DFT results

Crystal	System	Method	Remark	Result
amorphous In-Ga-Zn oxide (In:Ga:Zn = 10:1:1)	O atom (bonded to 3 In; 3.38 Å from the defect) at an O vacancy (charge +2; the missing O was bonded to 4 In; nearest metals In at 2.1 Å, In at 2.4 Å, In at 2.4 Å, In at 2.7 Å and In at 3.6 Å)	r²SCAN	such values missed their lab check; a learned potential made the glass	quadrupole coupling C_Q of ¹⁷O 5.70 MHz; field-gradient asymmetry η 0.56
H2O2-mediated cleavage of the Si-N bond of the silicon nitride cluster model Si(OH)3-N(SiH3)2 in water, the O-O bond of H2O2 staying intact	extra explicit waters: 3, etchant: 1 M, mechanism: associative	ωB97M-V/C-PCM//B3LYP-D4	this method missed its lab check; in ωB97M-V/SMD it lies below a neighboring minimum, so is no barrier from that side	Gibbs energy of the first transition state relative to the separated reactants (Si-O forms and H transfer, 25 °C) 81.1 kJ/mol
OH-terminated amorphous HfO2 (6.7 OH nm⁻²)	Cl atom (bonded to S; accepting an H bond from O; one of 2 alike) of intact adsorbed SOCl2, coverage 0.84 × 10¹⁴ cm⁻²	r2SCAN ΔSCF on r2SCAN+rVV10 geometries	not checked against measurements; one small patch, and a learned potential made the glass; at best metastable, as a reacted form is lower; less sure, as electrons probably drifted into a level that the hole pulls down	core-level Cl 2p3/2 binding-energy shift (relative to Cl bonded to S in gaseous SOCl2) -1.96 eV; final-state (screening) part of the Cl 2p3/2 shift (relative to Cl bonded to S in gaseous SOCl2) -1.65 eV
OH-terminated α-Al2O3(0001) with a bridging-OH coverage of 15.3 per nm²	reaction O-H* + (O)2TiCl2* → (O)3TiCl* + HCl (later ligand exchange; following O-H* + TiCl4 → O-TiCl3* + HCl and then O-H* + O-TiCl3* → (O)2TiCl2* + HCl; the grafted Ti is bonded to two O and one OH of the surface), 1.37 nm² simulation cell	rev-vdW-DF2//r2SCAN+rVV10	r2SCAN+rVV10 missed its lab check on barriers; a higher saddle may lie on the way; a lower path may exist; the products lie above the transition state; the saddle covers only part of the step	activation barrier 0.39 eV; overall barrier (largest rise from any state to a later one, desorption included) 0.98 eV